{"formula": "tetragonal LiInO", "sg": "P4/mmm", "case": "at 10 GPa", "xc": "MS2", "calculated band gap [eV]": 0.0}
{"formula": "wurtzite InN", "sg": "P63mc", "xc": "PBE0", "calculated smallest direct gap [eV]": 1.461, "experimental value": "band gap 0.7 eV (wurtzite, 298 K, approximate)"}
{"formula": "Li4Mn3NiO8", "sg": "R-3m", "xc": "PBEsol", "remark": "not the ground state", "density [g/cm³]": 4.779, "mean distance to the nearest neighbour [Å]": 1.978, "lattice constant a [Å]": 5.651, "lattice constant c [Å]": 14.29, "mean distance from the Mn site to its 6 nearest neighbours [Å]": 1.941}
{"formula": "hexagonal Cd3SeTe2", "sg": "P-6m2", "xc": "PBEsol", "volume [Å³/atom]": 26}